Calculated properties

Compound; Symmetry; System; Method; Remark; Result
Ni; Fm-3m; substitutional tungsten, doped with 3.7% tungsten; HSE06 hybrid DFT; -; "density of states within about 0.4 eV of the Fermi level 0.398 states/eV per atom; spin polarisation near the Fermi level -38.77 %; net spin moment of the cell 17.88 μB; largest spin moment on one atom 0.953 μB"
TaZn2N3 (100); Cmc2_1; 14.6 Å thick; vdW-DF-cx; doubtful: it includes the strain energy of another functional's geometry; surface energy 1.22 J/m²
1T-VBr2; -; atomically thin sheet, 2 ML; r2SCAN+D3(BJ); not the ground state; net moment 1.00 μB per atom
HgKSe (001); C2/m; 14.5 Å thick; rSCAN; -; ionization potential 3.50 eV
Hf2S; P6_3/mmc; substitutional iodine impurity at the sulfur site, 1 out of 8; DFT (PBEsol); -; density of states within about 0.4 eV of the Fermi level 0.522 states/eV per atom
SrCa7N4H4; R3m; -; HSE06 hybrid DFT; -; energy of mixing from Sr2NH and Ca2NH in the Fd-3m structure 7.933 meV/atom
NbZr3N3 (001); Cmcm; 6.9 Å thick; r2SCAN meta-GGA; -; work function 2.96 eV
Co7Nb2; -; (001)-oriented film, ~12 Å thick; HSE06 hybrid DFT; doubtful; work function 4.57 eV
Sr2Sb2O7; Cmc2_1; -; SevenNet-l3i5 (machine-learned potential); -; "shear modulus (Hill average) 60.51 GPa; Young's modulus (Hill average) 152.6 GPa; highest zone-centre vibration of the computed cell 727.0 cm⁻¹; Poisson's ratio (Hill average) 0.261; longitudinal speed of sound in a polycrystal 5.824 km/s; transverse speed of sound in a polycrystal 3.312 km/s"
ZnCr2C (11-20); R-3m; 8.4 Å thick; DFT (PBEsol); -; net moment 0.37 μB per atom
TiPtSTe3; P3m1; N substituting for S, 1 in 4; r2SCAN+D3(BJ); -; "density of states within about 0.4 eV of the Fermi level 0.313 states/eV per atom; net spin moment of the cell 0.000 μB; largest spin moment on one atom 0.000 μB"
Fe2Yb; P6_3/mmc; -; HSE06 hybrid DFT; -; "density of states within about 0.4 eV of the Fermi level 0.743 states/eV per atom; spin polarisation near the Fermi level -68.77 %; largest spin moment on one atom 2.821 μB"
Sc4C2SbTe (11-20); P-6m2; 5.2 Å thick; r2SCAN+SOC; doubtful: it includes the strain energy of another functional's geometry; surface energy 1.35 J/m²
CdYb2S4; I4_1/amd; neutral cadmium vacancy, 28-atom host supercell; rev-vdW-DF2; -; density of states within about 0.4 eV of the Fermi level 0.411 states/eV per atom
TiMn2O6; P-31m; neutral O vacancy, 27-atom cell, from the pure elements; DFT (PBEsol); not the ground state; defect formation energy 3.57 eV
MgCuO2; Cmme; neutral Mg vacancy, 32-atom cell, from the pure elements; HSE06 hybrid DFT; doubtful: it includes the strain energy of another functional's geometry; defect formation energy 5.84 eV
PtCa2P; -; (010)-oriented film, approximately 9 Å thick, indexed in the ordered unit cell, with Sr on the outermost Ca sites; HSE06 hybrid DFT; -; calculated band gap 0.00 eV
NaBaScSi2O7; P21/m; neutral O vacancy (site 3 of 5), 24-atom cell, from the pure elements; r2SCAN+rVV10; -; defect formation energy 6.24 eV
Sn3P4 (11-20); R-3m; 4.1 Å thick; r2SCAN+D3(BJ)-ATM; -; work function 4.72 eV
PtHf2S2Te3Se; Cm; -; rev-vdW-DF2; doubtful: the cell and its end members may not have kept one structure; energy of mixing from Hf2PtS2Se4 and Hf2PtS2Te4 in the Cm structure 46.68 meV/atom
PtSe (101); P4_2/m; 9.6 Å thick; DFT-LDA; -; calculated smallest direct gap 0.372 eV
SrTiVO5; C2/c; Rb substituting for Sr, 1 in 4; r2SCAN meta-GGA; doubtful: the cells may differ in a second way, such as a distortion that only some of them made, so their differences needn't come from the stated change; "lattice constant a 6.927 Å; lattice constant b 9.281 Å; mean distance from the doped site to its 7 nearest neighbours 2.764 Å; change in volume per atom 3.034 %"
GaAgSc; P31m; substitutional copper impurity at the silver site (next to 3 Ga and 6 Sc), 1 out of 9; r2SCAN meta-GGA; -; "lattice constant a 7.385 Å; lattice constant c 3.447 Å; mean distance from the doped site to its 9 nearest neighbours 2.725 Å; change in volume per atom -1.256 %"
NiIrSr2O6 (100); I4/m; 10.9 Å thick; r2SCAN meta-GGA; -; largest spin moment on one atom 1.623 μB